We ran LAK on r2SCAN geometries on an O atom (bonded to 4 In; 3.59 Å from the defect) at an O vacancy holding one H (charge +1; as H on metal; the missing O was bonded to 2 In and 1 Zn; nearest metals In at 2.1 Å, In at 2.1 Å, Zn at 2.7 Å, Zn at 3.6 Å and Zn at 3.6 Å) in amorphous InGaZnO4 of low density (5.53 g/cm³) (remark: such values missed their lab check; a learned potential made the glass) and found that its ¹⁷O C_Q is 2.17 MHz.